DFT results

- amorphous InGaZnO4, In atom (bonded to 6 O; 2.74 Å from the defect) at interstitial H (charge -1; as a hydroxyl; nearest metals In at 2.6 Å, Zn at 2.6 Å, Ga at 2.7 Å, In at 2.7 Å and In at 2.7 Å): HSE06 on r2SCAN geometries (remark: such values missed their lab check, which had only other elements; a learned potential made the glass; metals trap two of the electrons, and in HSE06 such forms are almost never as stable as charge +1) quadrupole coupling C_Q of ¹¹⁵In -200 MHz